Calculated properties

crystal; symmetry; case; functional; remark; result
gas-phase reaction Zn(OEt)2 + H2S → Zn(OEt)(SH) + EtOH; -; -; ωB97M-V//PBE0-D3(BJ); "not checked against measurements; the reactants first form a complex; the barrier from the reactants' complex may be much higher"; "activation enthalpy at 298 K (one step, from separated reactants) -16.4 kJ/mol; Gibbs energy of activation at 298 K and 1 bar (one step, from separated reactants) 29 kJ/mol; Gibbs energy of activation at 500 K and 1 bar (one step, from separated reactants) 61 kJ/mol; Gibbs energy of activation at 700 K and 1 bar (one step, from separated reactants) 92 kJ/mol"
alpha-Ga₂O₃; -; P at the O position (PO), -1 charge state, 1 × 10²⁰ defects per cm³, excluding phonon scattering by free carriers; r2SCAN + T-matrix and Boltzmann transport; "this method missed its lab check on dopants that give free carriers; the defect's scattering is probably a little low"; "mean phonon-defect scattering rate (1.5 THz) 6.1 ns⁻¹; mean phonon-defect scattering rate (2 THz) 31 ns⁻¹; mean phonon-defect scattering rate (3 THz) 200 ns⁻¹; mean phonon-defect scattering rate (4 THz) 130 ns⁻¹; mean phonon-defect scattering rate (6 THz) 120 ns⁻¹; mean phonon-defect scattering rate (8 THz) 160 ns⁻¹"
bare (110) surface of rutile SnO₂; -; reaction Sn(HCOO)4* + 4 H* (on O) → Sn vacancy holding 4 H + Sn(HCOO)4(g) at a top Sn atom (originally bonded to 5 O), surface unit cell of 1.29 nm²; r2SCAN+rVV10; "not checked against measurements; a state may be metastable; sensitive to the slab's thickness; the last uptake includes an O atom's return to its site"; desorption energy of the etch product 3.38 eV
InGaZnO₄; P2/m; vacancy-Al pair (VGa–AlGa), Ga and Zn ordered in rows, charge -2, spin 1/2, about Cs symmetry, nucleus: O with 1 Al at 1.91 Å and 3 In at 2.21 to 2.24 Å, 2.61 Å from the atom with the most spin; HSE06 hybrid DFT; -; net p spin on the atom (in its PAW sphere) 0.036 electrons